{"formula": "(SF3)(BF4)", "sg": "Pnma", "case": "element: S", "xc": "the Bethe-Salpeter equation for an X-ray absorption spectrum (on r2SCAN's bands)", "cross-section at the first peak of the S K edge by the Bethe-Salpeter equation [Mb]": 1.45}
{"formula": "SF4", "sg": "Fdd2", "xc": "the Bethe-Salpeter equation for an X-ray absorption spectrum (on r2SCAN's bands)", "cross-section at the first peak of the S K edge by the Bethe-Salpeter equation [Mb]": 0.71}
{"formula": "bcc SF6", "xc": "the Bethe-Salpeter equation for an X-ray absorption spectrum (on r2SCAN's bands)", "cross-section at the first peak of the S K edge by the Bethe-Salpeter equation [Mb]": 2.20}
{"formula": "SO2", "sg": "Aea2", "xc": "the Bethe-Salpeter equation for an X-ray absorption spectrum (on r2SCAN's bands)", "cross-section at the first peak of the S K edge by the Bethe-Salpeter equation [Mb]": 0.56}
{"formula": "baryte (BaSO4)", "xc": "the Bethe-Salpeter equation for an X-ray absorption spectrum (on r2SCAN's bands)", "cross-section at the first peak of the S K edge by the Bethe-Salpeter equation [Mb]": 1.23}
{"formula": "(CF4)(SF4)", "sg": "Cmc2_1", "case": "element: S", "xc": "the Bethe-Salpeter equation for an X-ray absorption spectrum (on r2SCAN's bands)", "cross-section at the first peak of the S K edge by the Bethe-Salpeter equation [Mb]": 0.68}
{"formula": "SOF2", "sg": "P2_12_12_1", "xc": "the Bethe-Salpeter equation for an X-ray absorption spectrum (on r2SCAN's bands)", "cross-section at the first peak of the S K edge by the Bethe-Salpeter equation [Mb]": 0.76}
{"formula": "SiSF8", "sg": "P21/m", "xc": "the Bethe-Salpeter equation for an X-ray absorption spectrum (on r2SCAN's bands)", "cross-section at the first peak of the S K edge by the Bethe-Salpeter equation [Mb]": 1.38}